Simulation summary

| formula | space group | method | remark | result |
|---|---|---|---|---|
| double perovskite BiLuBa2O6 | - | r2SCAN meta-GGA | - | calculated Eg (direct) 2.43 eV; calculated Eg (with SOC) 2.19 eV |
| V4WRh5 | Pmmm | r2SCAN meta-GGA | - | d ln μ/d ln V of the magnetic moment μ 10.7; bulk modulus 242 GPa |
| tetragonal Ga2Ir2Co2MnTi | P-4m2, No. 115 | r2SCAN meta-GGA | - | Js 0.57 T; DOS spin polarization at EF 46 % |
| monoclinic MoWTe4 | Cm, No. 8 | r²SCAN+rVV10 | - | stiffness coefficient c11 30.7 GPa; stiffness coefficient c12 18.4 GPa; stiffness coefficient c13 22.3 GPa; stiffness coefficient c22 117 GPa; stiffness coefficient c23 42.1 GPa; stiffness coefficient c33 148 GPa |
| triclinic C28H46Mn | P-1, No. 2 | r²SCAN+rVV10 | - | formation energy per atom -0.12 eV atom⁻¹ |
| BaZnGa | Cmce | r2SCAN meta-GGA | - | unscreened free-electron (Drude) plasma energy 3.57 eV; lowest of the three principal unscreened plasma energies 1.74 eV; first (lowest) plasmon energy 9.65 eV; localized surface plasmon resonance quality factor −ε1/ε2 at 633 nm 0.66; solar absorptance αs (opaque) 44 %; luminous transmittance T_lum for a 10 nm thin film 50 % |
| BaMg9Au3 | C2/m | r2SCAN meta-GGA | - | average atomic basin volume of barium from Bader analysis 29.0 Å³; average atomic basin volume of magnesium from Bader analysis 12.1 Å³; average atomic basin volume of gold from Bader analysis 48.4 Å³ |
| cubic BiCa3I3 | Pm-3m, No. 221 | r²SCAN shifted to the HSE06 gap+SOC | - | long-wavelength refractive index 2.39; optical permittivity ε_opt 5.70; real refractive index (589 nm) 2.65; direct absorption onset at α = 1 μm⁻¹ 1.52 eV; calculated onset–gap separation (E_onset − E_gap) 0.02 eV; direct absorption onset at α = 10 μm⁻¹ 2.36 eV |
| hexagonal GaZn2Mg3Y3 | P-62m, No. 189 | r2SCAN meta-GGA | - | CIELAB lightness 83; redness (a*) -1; b* (CIELAB color) 4; C*ab 4 |
| triclinic C30H34P2S2 | P1, No. 1 | r²SCAN+rVV10 | - | average atomic basin volume of carbon from Bader analysis 10.6 Å³; average atomic basin volume of hydrogen from Bader analysis 6.8 Å³; average atomic basin volume of phosphorus from Bader analysis 7.3 Å³; average atomic basin volume of sulfur from Bader analysis 36.6 Å³ |
| monoclinic MnBiCaO5 | P21/c, No. 14 | HSE06 hybrid DFT | - | calculated band-gap energy 2.68 eV |
| NiAuZn | I4mm | r2SCAN meta-GGA | - | average interband ε₂ between 800 and 2500 nm 31 |
| tetragonal Rh6MoMg | P4/mmm, No. 123 | r2SCAN meta-GGA | - | number of electrons in occupied 4d states per Mo atom 5.0; normalized first moment of the occupied Mo 4d projected density of states about EF -3.18 eV; number of electrons in occupied 4d states per Rh atom 8.3; normalized first moment of the occupied Rh 4d projected density of states about EF -2.81 eV |
| AmO2 | Fm-3m | r2SCAN meta-GGA | - | small-sphere absorption in water over the 400–700 nm range 9.2 μm²/μm³; small-sphere absorption in water over the 700–1350 nm range 25 μm²/μm³ |
| rhombohedral Co2Cs3Br8 | R-3m, No. 166 | r²SCAN+U+rVV10 | - | Js 0.13 T; DOS spin polarization at EF 86 % |
| monoclinic Sn4In2Sr3 | C2/m, No. 12 | r2SCAN meta-GGA | - | CIELAB lightness 74; redness (a*) -1; b* (CIELAB color) -1; C*ab 2 |
| monoclinic YCd4O10B3 | Cm, No. 8 | r²SCAN shifted to the HSE06 gap | - | long-wavelength refractive index 1.84; optical permittivity ε_opt 3.37; real refractive index (589 nm) 1.86; birefringence Δn at long wavelengths 0.052; birefringence Δn at 589 nm 0.058; Abbe value 43 |
| triclinic Mn2OF2 | P1, No. 1 | HSE06 hybrid DFT | - | highest Mn on-site moment magnitude within atom-centered spheres 4.19 Bohr magnetons |
| orthorhombic Sn4HfSc | Amm2, No. 38 | r2SCAN meta-GGA | - | stiffness coefficient c11 149 GPa; stiffness coefficient c12 75.0 GPa; stiffness coefficient c13 47.2 GPa; stiffness coefficient c22 132 GPa; stiffness coefficient c23 46.4 GPa; stiffness coefficient c33 113 GPa |
| rhombohedral NbTaLi2O6 | R3, No. 146 | GW (G₀W₀@r²SCAN) | - | calculated Eg (direct) 5.55 eV; Z factor at the valence band edge 0.75; QP weight at the CBM 0.79; calculated Eg (with SOC) 5.42 eV; calculated direct band gap with SOC 5.50 eV |
| tetragonal Ga4AuPd3Ba2 | P-4m2, No. 115 | r2SCAN meta-GGA | - | optical reflectivity R at 450 nm 56 %; optical reflectivity R at 550 nm 70 %; optical reflectivity R at 633 nm 70 %; optical reflectivity R at 650 nm 71 % |
| La6Ag5Al | Cmmm | r2SCAN meta-GGA | metallic, and in good metals electrons carry most of the heat | bulk/shear modulus ratio 3.07; longitudinal elastic wave velocity (vl) 3.31 km s⁻¹; transverse sound velocity 1.58 km s⁻¹; vm 1.77 km s⁻¹; characteristic Debye temperature Θ 174 K; κ_min 0.39 W/(m K) |
| Ru5Ir | P-62m | r2SCAN meta-GGA | - | bulk modulus B0 348 GPa |
| triclinic CoN4H10S2O8 | P-1, No. 2 | r²SCAN+U+rVV10 shifted to the HSE06 gap | - | long-wavelength refractive index 1.63; optical permittivity ε_opt 2.65; real refractive index (589 nm) 1.64; birefringence Δn at long wavelengths 0.021; birefringence Δn at 589 nm 0.022; Abbe value 74 |